{"compound": "ilmenite-type MgSiO3", "method": "HSE06+D3(BJ)", "remark": "doubtful: it includes the strain energy of another functional's geometry", "ΔE_f [eV/atom]": -2.99, "observed": "formation enthalpy = -1486.6 kJ/mol (ilmenite, 298 K)"}
{"compound": "Sr2PtH4 (strontium platinum hydride)", "space_group": "I4/mmm, no. 139", "system": "(001)-plane biaxial strain: +2%", "method": "r2SCAN", "total energy per atom referenced to zero strain [meV/atom]": 3.409, "mean in-plane stress σ_∥ (positive = tensile) [GPa]": 1.808}
{"compound": "intermetallic SrRhNi", "space_group": "Imma, no. 74", "method": "r2SCAN", "density [g/cm3]": 7.785, "mean nearest-neighbour distance [Å]": 2.783, "a [Å]": 5.232, "unit-cell parameter b [Å]": 5.454, "unit cell dimension c [Å]": 7.451, "mean bond length between the Sr site and its 16 nearest neighbours [Å]": 3.153}
{"compound": "Nb2S", "space_group": "P4/nmm", "system": "+3% uniaxial strain along [110], other dimensions held", "method": "r2SCAN+D3(BJ)", "mean nearest-neighbour distance [Å]": 2.552, "minimum first-shell distance around Nb [Å]": 2.517, "first-shell Nb bond distance (max.) [Å]": 3.382}
{"compound": "Ti6In2O (titanium indium oxide)", "space_group": "Fm-3m, no. 225", "method": "LDA", "atomic volume [Å^3/atom]": 15.2}
{"compound": "intermetallic Ti3Nb3W2Al4", "space_group": "I4/mmm, no. 139", "method": "PBEsol", "D(E) averaged from about 0.4 eV below to about 0.4 eV above E_F [states/eV per atom]": 0.776, "maximum zone-centre vibrational frequency of the computational cell [cm⁻¹]": 339.5, "mixing enthalpy with respect to P4/mmm Ti3WAl2 and P4/mmm Nb3WAl2 [meV/atom]": -3.380}
{"compound": "stannite-type Cu2HgSnS4", "method": "LDA", "ΔE_f [eV/atom]": -0.43}
{"compound": "TlTeS", "space_group": "P1, no. 1", "system": "(001)-plane biaxial strain: +0.75%", "method": "DD-r2SCANH", "calculated electronic band gap [eV]": 1.64}
{"compound": "GaSc2Al2N5 (gallium scandium aluminum nitride)", "space_group": "C2, no. 5", "method": "PET-MAD-S 1.6 (machine-learned potential)", "bulk modulus K [GPa]": 173}
{"compound": "Y3AsS2", "space_group": "P-3m1, no. 164", "method": "PBEsol", "D(E) averaged from about 0.4 eV below to about 0.4 eV above E_F [states/eV per atom]": 0.365}
{"compound": "intermetallic YRuAl2", "space_group": "Cmcm, no. 63", "system": "in the YCoAl2 lattice", "method": "r2SCAN", "min. optical phonon freq. at Γ (imag. as negative) [cm⁻¹]": 78.40}
{"compound": "Ge2SSeTe2", "space_group": "P3m1, no. 156", "system": "in the Sn2SSeTe2 lattice", "method": "LDA", "calculated electronic band gap [eV]": 0.00}
{"compound": "Cd2Zr3O8 (cadmium zirconium oxide)", "space_group": "C2/m, no. 12", "system": "uniaxial [001] strain of -2.4%, laterally clamped", "method": "PBEsol", "total energy per atom referenced to zero strain [meV/atom]": 6.397, "axial stress under uniaxial loading (tensile positive) [GPa]": -6.142}
{"compound": "anatase HfO2", "space_group": "I41/amd", "system": "-2% uniaxial strain along [001]", "method": "PBEsol", "total energy per atom referenced to zero strain [meV/atom]": 2.679, "axial stress under uniaxial loading (tensile positive) [GPa]": -2.937}
{"compound": "Ba2La2Ag2SeS5", "space_group": "Cm, no. 8", "method": "SevenNet-0 (machine-learned potential)", "Voigt–Reuss–Hill shear modulus [GPa]": 19.00, "Young's modulus (Voigt–Reuss–Hill average) [GPa]": 50.07, "ν_VRH": 0.318, "polycrystalline longitudinal elastic wave velocity v_l [km/s]": 3.745, "S-wave velocity of the polycrystalline material [km/s]": 1.936, "θ_D from elastic constants [K]": 213.8}
{"compound": "AgCuCl6", "space_group": "P312", "method": "HSE06", "remark": "without LO-TO splitting", "highest Γ-point phonon frequency [cm⁻¹]": 261}
{"compound": "intermetallic La3YBi4", "space_group": "Cmmm, no. 65", "method": "r2SCAN", "atomic volume [Å^3/atom]": 35.6}
{"compound": "Ba2Hf3S8", "space_group": "C2/m", "method": "r2SCAN", "ΔE_f [eV/atom]": -2.05}
{"compound": "KCdAs (potassium cadmium arsenide)", "space_group": "P4/nmm, no. 129", "method": "PBEsol on HSE06 bands + SOC", "electron mobility averaged over all directions at 300 K [cm2/V·s]": 687.0, "basal-plane component of the electron mobility tensor at 300 K [cm2/V·s]": 772.1, "electron mobility along the c axis at 300 K [cm2/V·s]": 516.9, "orientation-averaged mobility of holes at 300 K [cm2/V·s]": 39.29, "hole mobility in the ab plane at 300 K [cm2/V·s]": 58.31, "μ_h,c (300 K) [cm2/V·s]": 1.245}
{"compound": "CrHfWN3 (chromium hafnium tungsten nitride)", "space_group": "P3m1, no. 156", "method": "r2SCAN", "atomic volume [Å^3/atom]": 10.1}
{"compound": "GaAlN2", "space_group": "Cm", "system": "+1.5% uniaxial strain along [100]", "method": "r2SCAN", "atomic volume [Å^3/atom]": 11.0}
{"compound": "Ag2ZnTiTe4 (silver zinc titanium telluride)", "space_group": "I-4, no. 82", "method": "PET-OMat-S (machine-learned potential)", "remark": "without LO-TO splitting", "highest Γ-point phonon frequency [cm⁻¹]": 260}
{"compound": "BaCuGe3 (barium copper germanide)", "space_group": "I4mm, no. 107", "method": "TM", "atomic volume [Å^3/atom]": 20.4}
{"compound": "Ba2SrGa2O6", "space_group": "C2/m", "method": "SevenNet-0 (machine-learned potential)", "remark": "without LO-TO splitting", "highest Γ-point phonon frequency [cm⁻¹]": 692}
{"compound": "Sc4CNO2", "space_group": "I4/mmm, no. 139", "method": "OFR2", "remark": "doubtful: it includes the strain energy of another functional's geometry", "ΔE_f [eV/atom]": -2.40}
{"compound": "ZrSi3CGe3", "space_group": "Amm2, no. 38", "method": "HSE06", "remark": "without LO-TO splitting", "highest Γ-point phonon frequency [cm⁻¹]": 788}
{"compound": "Al3InS6 (aluminum indium sulfide)", "space_group": "Cm, no. 8", "method": "PBEsol", "atomic volume [Å^3/atom]": 25.1}
{"compound": "In2Bi2Se5 (indium bismuth selenide)", "space_group": "P-3m1, no. 164", "method": "HSE06+D3(BJ)", "ΔE_f [eV/atom]": -0.45}
{"compound": "intermetallic Ti6Mo2Cu3Ni", "space_group": "I4mm, no. 107", "method": "MS-B86bl", "D(E) averaged from about 0.4 eV below to about 0.4 eV above E_F [states/eV per atom]": 1.074}
{"compound": "PtSSe", "space_group": "R-3m, no. 166", "method": "HSE06+D3(BJ)", "atomic volume [Å^3/atom]": 18.9}
{"compound": "TiTaC2 (titanium tantalum carbide)", "space_group": "P4mm, no. 99", "method": "PET-OMAD-S (machine-learned potential)", "ΔE_f [eV/atom]": -0.87}
{"compound": "intermetallic InTiPt6", "space_group": "P4/mmm, no. 123", "method": "r2SCAN+SOC", "atomic volume [Å^3/atom]": 15.6}